Within PBEsol, CrMo2B12 [Immm, no. 71] is found to have a volume of 8.0 A^3/atom.
Y3BiO4S2 [Amm2] was studied in PBEsol, where its volume equals 16.5 A^3/atom.
Sc3B2Al3N8 [Pm] was studied in PBEsol, where its volume equals 10.6 A^3/atom.
Hf3TiAuZn [Cm, no. 8] was studied in PBEsol, where its volume equals 18.5 A^3/atom.
FeCo2Si [Fm-3m, no. 225] was studied in PBEsol, where its volume equals 10.8 A^3/atom.
Within PBE, Co2ZrSi2 [I4/mmm, no. 139] is found to have a volume of 13.7 A^3/atom.
Cd3Zn3Se3Te2S [Cm, no. 8] was studied in PET-OMat-S (machine-learned potential), where its volume equals 28.0 A^3/atom.
Within r2SCAN, NaPdPb [Fmmm, no. 69] is found to have a volume of 22.3 A^3/atom.